Computed values

r2SCAN+rVV10 gives the band of the Si-O stretch of OH bonded to Si (mixed with the motion of the slab's own bonds; bend of OH bonded to Si; the 2nd highest in wavenumber of 3 such; 2 modes per cell) at the reacting site after the step O-H* + Si(nPr)(OMe)3 → O-Si(OMe)3* + C3H8 on α-cristobalite SiO2(101) with 4.9 single silanols per nm² (1.6 nm² cell) (remark: not checked against measurements; the product may have lower forms) an infrared intensity (per cell, field normal to the surface) of 130 km/mol.